Calculated properties

| crystal | symmetry | case | theory | remark | result |
|---|---|---|---|---|---|
| NiMn4C2As | P-6m2 | +1.6% biaxial strain in the (11-20) plane | r2SCAN meta-GGA | - | density of states within about 0.2 eV of the Fermi level 0.556 states/eV per atom; spin polarisation near the Fermi level -32.84 %; largest spin moment on one atom 2.948 μB |
| Eu2H3I | P-3m1 | - | HSE06 hybrid DFT | - | volume 19.1 Å³/atom |
| In2YRbBr6 | R3 | -1.6% biaxial strain in the (10-10) plane | HSE06 hybrid DFT | - | lattice constant c 20.78 Å; density 3.615 g/cm³; mean distance to the nearest neighbour 2.944 Å; shortest distance from In to its first shell of neighbours 3.217 Å; longest distance from In to its first shell of neighbours 3.531 Å |
| C6H4ClNO2 | P1 | at 4 GPa | rVV10 | without LO-TO splitting | highest zone-center phonon frequency 3164 cm-1 |
| gamma titanium aluminide | - | +0.5% uniaxial strain along [001] | TPSS | - | density of states within about 0.2 eV of the Fermi level 0.888 states/eV per atom; mean Fermi velocity 3.742 10⁵ m/s |
| HfBe2 | P6/mmm | +2.25% uniaxial strain along [11-20], other dimensions held | DFT-LDA | - | density of states within about 0.2 eV of the Fermi level 0.568 states/eV per atom; mean Fermi velocity 4.676 10⁵ m/s |
| PbGe3 | I-42d | - | r2SCAN meta-GGA | - | density 6.552 g/cm³; mean distance to the nearest neighbour 2.541 Å; lattice constant a 6.018 Å; lattice constant c 11.90 Å; mean distance from the Pb site to its 4 nearest neighbours 2.724 Å |
| Ga2Li2Y | I4/mmm | - | DFT (PBEsol) | - | formation energy -0.30 eV/atom |
| Ag3Ca4Ge | R-3m | +1.6% uniaxial strain along [11-20] | DFT (PBEsol) | - | volume 23.9 Å³/atom |
| Pb2H2Cl4 | P21/c | - | rVV10 | - | formation energy -0.66 eV/atom |
| In6PBi2Sb3 | Cm | +1% uniaxial strain along [001] | rev-vdW-DF2 | - | density of states within about 0.4 eV of the Fermi level 0.111 states/eV per atom |
| C8H12S4 | P-1 | - | HSE06+D3 | - | longest distance from S to its first shell of neighbours 1.610 Å |
| ZnBeCu4Ge2Se6Te2 | Pm | +0.8% biaxial strain in the (001) plane | PET-OMat-S (machine-learned potential) | - | energy relative to the unstrained cell 1.033 meV/atom; mean in-plane stress, positive in tension 0.902 GPa |
| Cd2PbRb2Se4 | C2/m | - | DFT (PBEsol) | - | onset of strong absorption (10 per μm) 2.417 eV; reflectance at 589 nm 28.86 %; refractive index at 589 nm 3.307; extinction coefficient at 589 nm 0.210; refractive index at 193 nm 1.522; extinction coefficient at 193 nm 1.913 |
| Al4BP5 | I-4m2 | - | r2SCAN meta-GGA | - | mean electron effective mass 0.38 m_e |
| Sn3Hf2Se10 | P-3m1 | - | HSE06+D3(BJ) | - | theoretical band gap 1.17 eV |